| formula | symmetry | system | theory | remark | result |
|---|---|---|---|---|---|
| ThCr2Si2-type SrCo2Si2 | I4/mmm, No. 139 | r2SCAN-optimized geometry | r2SCAN+SOC | - | G/A (ballistic) across (001) 0.383 ×10¹⁵ S/m²; G/A (ballistic) across (100) 0.347 ×10¹⁵ S/m²; G/A (ballistic) across (110) 0.352 ×10¹⁵ S/m²; G/A (ballistic) across (101) 0.373 ×10¹⁵ S/m²; G/A (ballistic) across (111) 0.360 ×10¹⁵ S/m² |
| Ru(0001), with a quarter layer of O in hcp hollows (2×2) | - | RuO4 adsorbed, 1.01 nm² cell, gas at 10 Pa | transition-state theory on optB88-vdW//r2SCAN+rVV10 | not checked against measurements; a lower, reacted state exists | log10 of the equilibrium fractional coverage by the intact molecule at 250 °C, ignoring reactions 0.0 |
| non-crystalline InGaZnO4 formed by cooling at 270 kelvin per picosecond | - | O atom (of a hydroxyl; neighbours Zn at 2.03 Å (which has 4 O), In at 2.21 Å (6 O), In at 2.62 Å (6 O); H at 0.978 Å; 0.98 Å from the defect) at an O vacancy holding two H (charge +2; as one H on metal and a hydroxyl; the missing O was bonded to 1 In, 1 Ga and 2 Zn; nearest metals Ga at 1.8 Å, Zn at 2.1 Å, In at 2.3 Å, Zn at 2.5 Å and Zn at 3.3 Å) | r2SCAN | such values missed their lab check; a learned potential made the glass | electric quadrupole coupling constant C_Q of the O-17 nucleus -4.12 MHz; EFG asymmetry parameter η 0.28 |
| the gas-phase reaction Hf(N(CH3)2)4 + cyclo[NHSiH2NHSiH2] → Hf(NHSiH2NHSiH2N(CH3)2)(N(CH3)2)3 | - | second reactant: a molecular model of a silazane ring of two Si; surface modeled: silicon nitride | ωB97M-V//ωB97X-D3(BJ) | - | Eckart κ(T) for the highest transition state at T = 100 °C 1; Eckart κ(T) for the highest transition state at T = 200 °C 1; Eckart κ(T) for the highest transition state at T = 300 °C 1; Eckart κ(T) for the highest transition state at T = 400 °C 1 |
| Ir (iridium) | Fm-3m, No. 225 | P(i) diffusion, highest-energy TS for 3D migration, P neighbors: 4 Ir | r2SCAN | rough, from a coarse k-mesh | V_rel 22.0 Å^3 |
| bare (111) face of copper | - | reaction MoOCl4 → MoOCl3* + Cl*, surface cell area 0.88 nm² | r2SCAN+rVV10 | - | net Bader charge of the reacting Mo atom at the TS 1.86 e; net Bader charge of the reacting Cl atom at the TS -0.56 e |
| 4H-carborundum | - | Mg atom occupying a Si lattice site (MgSi), 4H polytype, charge +1, spin 3/2, on the quasi-cubic site of Si, about C3v symmetry, nucleus: Si with 4 C at 1.86 to 1.88 Å, 1.86 Å from the atom with the most spin, mean of 6 alike | HSE06 | the isotropic part lacks core polarization | ²⁹Si principal hyperfine coupling constant (smallest in magnitude) 8.89 MHz; median-magnitude eigenvalue of A(²⁹Si) 9.91 MHz; ²⁹Si principal hyperfine coupling constant of largest magnitude 10.2 MHz |
| (100)-cut slab of B1-AlN (Fm-3m) with 5 cationic layers and vacuum on both sides | - | zero adsorbate coverage | HSE06 on r2SCAN+rVV10 geometries | this method missed its lab check; the k-mesh can miss a band edge | average bulk-referenced IP of the two surfaces 5.24 eV |
| Al (aluminium) | Fm-3m, No. 225 | suspended (111)-oriented film, 0.69 nm in thickness,, thickness of 3 atomic planes | PBEsol on rescaled r2SCAN geometries | - | g(EF), electronic density of states per atom at the Fermi level 0.428 states/(eV atom) |
| monoclinic hafnium(IV) oxide | - | H interstitial defect next to a Sr atom occupying a Hf lattice site (H(i)–Sr(Hf)), M_tot = 1 μ_B at q = -2, M_tot = 0 μ_B at q = -3 | r2SCAN | one charge is never the lowest (negative U); the pair isn't bound at some charges; this method missed its lab check | (2-/3-) charge transition level above the VBM 2.10 eV; (2-/3-) charge transition level below the CBM 2.48 eV |
| the reaction Al(CH3)2* + TiF4* → Al(CH3)2F* + TiF3* on Al-terminated γ-TiAl(110) | - | - | r2SCAN+rVV10//rev-vdW-DF2 | the same calculation in rev-vdW-DF2 missed its lab check; the slab's lower magnetic state isn't used | activation energy Ea (reference: reactants adsorbed separately) 0.46 eV |
| [In(C6H12NO4)(H2O)3]²⁺ in aqueous solution | - | capped octahedral, singlet, ligand bound by 2 alcohol OH, 1 amine N and 1 carboxyl O, protonated at coordinated alcohol O ×2; ligand, in any protonation state: bicinate | B3LYP-D4/C-PCM with no outer waters | - | oxygen–hydrogen bond length for the most positive hydrogen 0.973 Å; vibrational ZPE 707.9 kJ/mol; coordination number of the In center 7 |
| second transition state in the aqueous cleavage of the Si-O bond of Si(OH)3-OPO(OH)2 (a cluster model of phosphosilicate glass) by water (helped by H3PO4) | - | 3 further explicit waters, etchant at 1 mol/L, associative path; at this point: H transfer | B3LYP-D4/C-PCM | - | length of the Si–O bond to the leaving group 1.836 Å; abs(ν_imag) 436 cm⁻¹ |
| RhSi (rhodium monosilicide) | Pnma, No. 62 | O bound to the Rh vacancy, O adjacent to 3 Si | RPBE on rescaled r2SCAN geometries | not checked against measurements | interstitial O–vacancy binding energy without zero-point correction (positive = attractive) 2.79 eV; vacancy trap binding energy for the oxygen interstitial (attraction positive, r2SCAN ZPVE included) 2.78 eV |
| quartz (silicon(IV) oxide) | P3221, No. 154 | Mg atom occupying a Si lattice site next to an As atom occupying a Si lattice site (MgSi–AsSi), charge 0, spin 1/2, about C1 symmetry, nucleus: O with 1 Si at 1.61 Å and 1 Mg at 1.87 Å, 2.57 Å from the atom with the most spin | DD-PBE0 on HSE06 geometries | HSE06, which gave the structure, may spread the hole too far | isotropic ¹⁷O hyperfine constant A_iso -48.3 MHz; oxygen-17 anisotropic hyperfine constant b, defined by A∥ = a + 2b -49.5 MHz; electric quadrupole interaction constant eQV_zz/h of O-17 -4.71 MHz; Voronoi spin population of the atom 0.299 electrons |
| beta-gallium sesquioxide | C2/m, No. 12 | Cl atom occupying an O lattice site (ClO), orientation-averaged, +1 charge state, three-coordinate oxygen site bonded to two octahedral gallium atoms, without scattering by free carriers | HSE06 (partly with r2SCAN force constants) + T-matrix and Boltzmann transport | the same calculation in r2SCAN missed its lab check on dopants that give free carriers; the defect's scattering is probably a little low | number density of defects degrading the 300 K lattice thermal conductivity by 10% 1.1e+20 cm⁻³ |
| interstitial Mg in a-SiOₓ with stoichiometry parameter x = 1.5 | - | εF = Eg/2, referenced to the VBM | r2SCAN | not checked against measurements; the glass is a bond-switching model; no lower charge was tried | energetically favoured charge state 0.00 e |
| dissociation of adsorbed SiHCl3 into SiHCl2* and Cl* on Si-terminated NbSi2(10-12) | - | - | harmonic transition-state theory on r2SCAN+rVV10//rev-vdW-DF2 | the same calculation in rev-vdW-DF2 missed its lab check on barriers; the path may rise further; only an estimate, as no saddle converged | decadic logarithm of the forward rate coefficient in s⁻¹ at 200 °C 11.8; decadic logarithm of the forward rate coefficient in s⁻¹ at 300 °C 11.9; decadic logarithm of the forward rate coefficient in s⁻¹ at 400 °C 11.9; lg(k_rev/s⁻¹) at 300 °C, site-normalised, unit coverages 2.2; log10 of the probability of reaction per surface impingement from the gas at 300 °C -1.0 |
| OH-terminated amorphous MoO3 (4.1 groups/nm², a model for natively oxidized Mo) relative to OH-terminated amorphous SiO2 (4.1 groups/nm²) | - | initial uptake of dichlorobis(cyclopentadienyl)hafnium with no inhibitor, precursor pressure at the surface 10 Pa | transition-state theory on r2SCAN+rVV10 (no better than guessing on published processes) | this method missed its lab check on sticking probabilities; first steps on ideal surfaces, not a film's selectivity; one patch of a glass that a learned potential made; the reference surface relaxed to a lower form; the slab has a lower form; this approach missed its lab check on selectivity; uptake on SiO2 may be too low; uptake on oxidised Mo is rough | orders of magnitude in uptake-rate ratio, oxidized Mo over SiO2, at 250 °C 3.0; orders of magnitude in uptake-rate ratio, oxidized Mo over SiO2, at 350 °C 3.6 |
| aqueous oxidation of the Si-Si bond of Si(SiH3)(OH)2-SiH3 (a cluster model of silicon) by H2O2 with H3O⁺ | - | extra explicit H2O: 3, etchant: 1 M and preassociated, oxidation: multistep | ωB97M-V/SMD//B3LYP-D4 | this method missed its lab check; the change with temperature is unreliable | Gibbs free energy barrier at 80 °C (largest rise from the reactants or any preceding minimum) 101.3 kJ/mol; log10 of the reaction rate per bond in 1/s from the Eyring equation at 80 °C with the preassociated etchant complex at 1 M -2.1 |
| CHNH adsorbed on (10-11)-oriented ε-TaN terminated by nitrogen atoms | - | - | rev-vdW-DF2 | - | shortest C–Ta bond length between adsorbate and surface 2.20 Å; shortest N–Ta bond length between adsorbate and surface 2.11 Å; C–H bond distance in the adsorbate 1.10 Å; C–N bond distance in the adsorbate 1.42 Å; N–H bond distance in the adsorbate 1.02 Å |
| H-passivated Si(100)-2×1 with each dimer atom bonded to one H | - | reaction Si-H* + SiH3Cl → Si-SiH2Cl* + H2, 1.18 nm² surface unit cell, gas-phase pressure of 10 Pa | transition-state theory on HSE06-D3(BJ)//r2SCAN+rVV10 | r2SCAN+rVV10 missed its lab check on sticking probabilities; with estimated vibrations | lg(k/s⁻¹) for the reaction starting from the adsorbed state, 250 °C -6.0 |
| the reaction NH3* + O* → NH2* + OH* on Ni/Si-terminated NiSi(111) | - | - | harmonic transition-state theory on RPBE//rev-vdW-DF2 | - | log10 of the forward reaction rate per site in s⁻¹ at unit coverages and 200 °C 6.7; log10 of the forward reaction rate per site in s⁻¹ at unit coverages and 300 °C 7.7; log10 of the forward reaction rate per site in s⁻¹ at unit coverages and 400 °C 8.3; lg(k_rev/s⁻¹) at 300 °C, site-normalised, unit coverages 4.6 |
| reaction ClCN(g) + e⁻ → CCl⁻(g) + N(g) | - | parent molecule: cyanogen chloride | r2SCAN-D4//ωB97X-D3(BJ) | not checked against measurements | thermochemical threshold at 0 K 6.36 eV |